{"formula": "Ta3Cu", "sg": "#221", "xc": "EAM (force field)", "lowest ω_opt(Γ) (< 0 if imaginary) [cm-1]": 114.5}